## NaLiCuF6 (P312), (11-20) face, thickness t = 5.0 Å
r2SCAN+D3(BJ)-ATM results
electron affinity (EA): 7.04 eV

## SnSSe (P2/m), two-dimensional crystal, 1 monolayer
PBEsol+D3(BJ) results
electron affinity (EA): 5.21 eV

## BaAgF5 (P-1), (0 0 1) face, thickness t = 7.6 Å
AM05 results
electron affinity (EA): 6.81 eV

## La3ScO6 (Amm2), (010) surface, 14.0 Å film
r2SCAN+D3(BJ) results
electron affinity (EA): 1.46 eV